Computed values

tetragonal CsRb2PdF5 (P4/mbm, #127), positive charge carriers (holes) | r2SCAN + spin-orbit coupling (remark: The holes are so heavy that they may hop rather than move in bands, which the calculation assumes) | maximum power factor per unit relaxation time (PF/τ) at 300 K: 0.56 ×10¹⁰ W/(m K² s) | maximum power factor per unit relaxation time (PF/τ) at 600 K: 0.57 ×10¹⁰ W/(m K² s) | maximum power factor per unit relaxation time (PF/τ) at 900 K: 0.55 ×10¹⁰ W/(m K² s)
BaLaCuTeSe2 (Cmcm), holes | HSE06 + spin-orbit coupling | maximum power factor per unit relaxation time (PF/τ) at 300 K: 4.5 ×10¹⁰ W/(m K² s) | maximum power factor per unit relaxation time (PF/τ) at 600 K: 13 ×10¹⁰ W/(m K² s) | maximum power factor per unit relaxation time (PF/τ) at 900 K: 20 ×10¹⁰ W/(m K² s)
AgGaTeSe (I212121), holes | HSE06 + spin-orbit coupling | peak relaxation-time-normalized power factor at 300 K with S at least 100 μV K⁻¹ in absolute value: 5.9 ×10¹⁰ W/(m K² s)
monoclinic CuZnGaSe3 (Cm, #8), electron transport | r2SCAN + spin-orbit coupling (remark: The undoped crystal's own electrons and holes change the coefficient by 10 μV/K or more up to 10¹⁸ per cm³ at 600 K and up to 10¹⁸ at 900 K, and the second set's often at heavier doping and lower temperature too. Those values hang on the gap, and on giving electrons and holes the same relaxation time. r2SCAN usually makes a gap too narrow. HSE06 gives these bands a gap of 1.17 eV) | peak relaxation-time-normalized power factor at 300 K with S at least 100 μV K⁻¹ in absolute value: 1.1 ×10¹⁰ W/(m K² s) | peak relaxation-time-normalized power factor at 600 K with S at least 100 μV K⁻¹ in absolute value: 3.2 ×10¹⁰ W/(m K² s)
BaNiO3-type BaTiSe3, positive charge carriers (holes) | HSE06 + spin-orbit coupling | maximum power factor per unit relaxation time (PF/τ) at 300 K: 8.5 ×10¹⁰ W/(m K² s) | maximum power factor per unit relaxation time (PF/τ) at 600 K: 41 ×10¹⁰ W/(m K² s) | maximum power factor per unit relaxation time (PF/τ) at 900 K: 70 ×10¹⁰ W/(m K² s)
RuBr3 (Pmmn), holes | HSE06 + spin-orbit coupling | maximum power factor per unit relaxation time (PF/τ) at 300 K: 13 ×10¹⁰ W/(m K² s) | maximum power factor per unit relaxation time (PF/τ) at 600 K: 20 ×10¹⁰ W/(m K² s) | maximum power factor per unit relaxation time (PF/τ) at 900 K: 23 ×10¹⁰ W/(m K² s)
triclinic Ba2(C3O3N3)(OCN) (P-1, #2), positive charge carriers (holes) | r2SCAN + spin-orbit coupling (remark: The holes are so heavy that they may hop rather than move in bands, which the calculation assumes) | maximum power factor per unit relaxation time (PF/τ) at 300 K: 3.2 ×10¹⁰ W/(m K² s) | maximum power factor per unit relaxation time (PF/τ) at 600 K: 3.8 ×10¹⁰ W/(m K² s) | maximum power factor per unit relaxation time (PF/τ) at 900 K: 4.4 ×10¹⁰ W/(m K² s)
orthorhombic NaGe2N3 (Cmc21, #36), electron transport | HSE06 + spin-orbit coupling | maximum power factor per unit relaxation time (PF/τ) at 300 K: 2.2 ×10¹⁰ W/(m K² s) | maximum power factor per unit relaxation time (PF/τ) at 600 K: 6.0 ×10¹⁰ W/(m K² s) | maximum power factor per unit relaxation time (PF/τ) at 900 K: 11 ×10¹⁰ W/(m K² s)